| Compound | Case | Functional | Remark | Result |
|---|---|---|---|---|
| clean (111) surface of copper | reaction HfCp(NMe2)3 → Hf(C5H5)(NMe2)2* + NMe2* (HfCp(NMe2)3 = (cyclopentadienyl)tris(dimethylamido)hafnium) at a full inhibitor layer of diethyl sulfide (bound by Et2S → C4H9S* + ½ H2; 2.7 per nm²), less one molecule per cell,, 1.48 nm² supercell | rev-vdW-DF2//r2SCAN+rVV10 | not checked against measurements; an unconfirmed saddle; the inhibitors move aside, over an unknown barrier | transition-state energy (relative to the separated reactants) 0.74 eV; activation barrier (from the adsorbed state) 1.54 eV; shift of the transition-state energy by the inhibitor (inhibited less uninhibited surface, each at its best site) 0.94 eV |
| single Li atom on free-standing ML 1H-WSe2 with an in-plane Se divacancy, both vacancies in the top face at adjacent sites | - | r2SCAN+rVV10 | this method missed its lab check | binding energy (at its deepest site, against the free atom, positive if bound) 2.42 eV; energy relative to the free atom (at the transition state for passing through) 1.53 eV; energy relative to bulk Li (at its deepest site) -0.80 eV; energy relative to bulk Li (at the transition state for passing through) 3.15 eV; energy relative to an adatom on the pristine sheet (at its deepest site) -1.22 eV; energy relative to an adatom on the pristine sheet (at the transition state for passing through) 2.73 eV |